Simulation summary

As₂B₃InP₂ in #8 / r²SCAN (remark: without LO-TO splitting) / ω_max(Γ): 739 1/cm
SrS2 in C2/c / PBEsol (remark: doubtful) / static k value: 10
Heusler Co₂MnSb in #225 / optB86b-vdW / ΔEf: 0.0 eV per atom
Al₂As₂InSb in #8 / r²SCAN+SOC / CBM effective mass: 0.10 m0
BrI₂InSn in #8 / r²SCAN (remark: without LO-TO splitting) / ω_max(Γ): 162 1/cm
PbSiSn₃ in #160 / HSE06 / average volume per atom: 33 Å³ per atom
AgCu₃Hg₂ in #164 / r²SCAN / ΔEf: 0.1 eV per atom
Al₃InP₂Sb₂ in #115 / PET-OMat-S (machine-learned potential) / minimum optical phonon frequency ω_min at the Γ point (imaginary modes negative): 57.02 1/cm